crystal; case; method; shortest center-to-ligand Hf-C distance [Å]; longest Hf–C distance from the central atom to a ligand [Å]; shortest center-to-ligand Hf-N distance [Å]; longest Hf–N distance from the central atom to a ligand [Å]; smallest angle subtended at hafnium by two bonded nitrogen atoms [deg]; ∠(N–Hf–N)_max [deg]
gaseous Hf(allyl)(NMe2)3⁻; doublet, anion of: (allyl)tris(dimethylamido)hafnium; ωB97X-D3(BJ); 2.338; 2.413; 2.096; 2.146; 97; 109